DFT results

Task: estimate the RPBE result for a (112)-oriented Ni₄FeS₄ surface (I4̄2m, tetragonal).
Answer: adsorption energy of C by RPBE 3.09 eV

Task: estimate the RPBE result for a (101̄)-oriented Ba₂GeTe₂Se₂ surface (P2₁/m, monoclinic) (remark: relaxed again to a volume 11% larger than its try's).
Answer: adsorption energy of C by RPBE 4.76 eV

Task: estimate the RPBE result for a (001)-oriented MnCu₅ surface (C2/m, monoclinic).
Answer: adsorption energy of C by RPBE 3.22 eV

Q: What does RPBE give for a (010)-oriented Sc₂Pt₃Si₅ surface (Cmc2₁, orthorhombic)?
A: The adsorption energy of C by RPBE is 2.31 eV.

Q: What does RPBE give for a (010)-oriented CaZn surface (Cmcm, orthorhombic)?
A: The adsorption energy of C by RPBE is 2.74 eV.

Task: estimate the RPBE result for a (001)-oriented HfZr₄N₄ surface (I4/m, tetragonal).
Answer: adsorption energy of C by RPBE -0.27 eV

Q: What does RPBE give for a (0001)-oriented Ni₈P₃ surface (R3̄c, rhombohedral)?
A: The adsorption energy of C by RPBE is 2.849 eV, the adsorption energy of CH3 by RPBE is 0.85 eV and the adsorption energy of C less that of CH3 by RPBE is 2.00 eV.

Task: estimate the RPBE result for a (001)-oriented ScIrAl₅ surface (P4/mmm, tetragonal).
Answer: adsorption energy of C by RPBE 1.465 eV, adsorption energy of CH3 by RPBE 0.37 eV and adsorption energy of C less that of CH3 by RPBE 1.09 eV

Q: What does RPBE give for a (001)-oriented CsTl₅Bi₂ surface (Immm, orthorhombic) (remark: relaxed again to an a axis 7% longer than its try's)?
A: The adsorption energy of C by RPBE is 4.90 eV.

Q: What does RPBE give for the (10-10) surface of ReB3 (P-6m2)?
A: The adsorption energy of C by RPBE is 1.70 eV.

Q: What does RPBE give for a (100)-oriented neodymium diselenide surface (P2₁/c, monoclinic)?
A: The adsorption energy of C by RPBE is 5.37 eV.

Q: What does RPBE give for a (102)-oriented ordered ZnTe₀.₇₅Se₀.₂₅ surface (I4̄2m, tetragonal) (remark: relaxed again to a volume 9% larger than its try's)?
A: The adsorption energy of C by RPBE is 5.00 eV.